Computed values

r²SCAN+rVV10 gives tetragonal Ga2SiTe (#122) (anion: Te) an energy of hydrolysis to H2Te of -0.35 eV per H₂O. DFT-r2SCAN predicts that monoclinic AlGa2Te3 (#12) (anion: Te) has an energy of hydrolysis to H2Te of -1.36 eV per H₂O. r²SCAN+rVV10 predicts that rhombohedral GeSbTe3 (#148) (anion: Te) has an energy of hydrolysis to H2Te of 0.69 eV per H₂O.